Compound & Symmetry & System & Theory & Result \\
\hline
AgCsF6Pb & P312 & neutral interstitial Li atom, 27-atom supercell & DFT-LDA & net spin moment of the cell 0.948 μB; largest spin moment on one atom 0.222 μB \\
S2Se2TaW & P3m1 & - & r2SCAN+D3(BJ) & density of states within about 0.4 eV of the Fermi level 0.348 states/eV per atom \\
CdPb4Te5 & C2/m & - & r²SCAN & volume 33.4 Å³ per atom \\
TiNiSb & F-43m & Co substituting for Ni, 1 in 8 & TM & density of states within about 0.4 eV of the Fermi level 1.103 states/eV per atom \\